Simulation summary

Within RPBE//rev-vdW-DF2, AlF$_3$* dissociation to AlF$_2$* + F* at the (0001) surface of ruthenium (remark: this method puts whole depositions too far uphill) is found to have a reaction energy E$_{rxn}$, non-interacting separate adsorbates of 0.90 eV.